First-principles data

[r²SCAN+rVV10] PtMoSe₂Te₂ (space group P6̄m2) (remark: doubtful: it includes the strain energy of another functional's geometry): formation energy per atom = -0.32 eV/atom
[LDA] TiSeTe (space group P-6m2): formation energy per atom = -0.80 eV/atom
[PBEsol] Sc3InO6 (space group R3) (remark: doubtful: it includes the strain energy of another functional's geometry): formation energy per atom = -3.09 eV/atom
[LDA] ordered Sn₀.₂₅Ge₁.₇₅C (space group P3m1) (remark: doubtful: it includes the strain energy of another functional's geometry): formation energy per atom = 0.67 eV/atom